Simulation summary

## amorphous Si3N4 with F and NH surface densities of 4.3 and 4.3 nm⁻², respectively, reaction N-H* + HfCp(NMe2)3 → N-Hf(C5H5)(NMe2)2* + HNMe2 (HfCp(NMe2)3 = (cyclopentadienyl)tris(dimethylamido)hafnium), cell footprint 1.16 nm², gas pressure set to 10 Pa
transition-state theory on ωB97M-V//r2SCAN+rVV10 results
remark: r2SCAN+rVV10 missed its lab check on sticking probabilities; crowded by its periodic images; its edge-sharing tetrahedra may be unusually reactive; one patch of a glass that a learned potential made; other bonds change too; the adsorbed molecule has a nearly broken bond; the slab has a lower form
log10(r_net / s⁻¹) per site at 150 °C, competing reactions neglected: 0.0
log10(r_net / s⁻¹) per site at 250 °C, competing reactions neglected: -1.1
log10(r_net / s⁻¹) per site at 350 °C, competing reactions neglected: -1.9
log10(r_net / s⁻¹) per site at 450 °C, competing reactions neglected: -2.4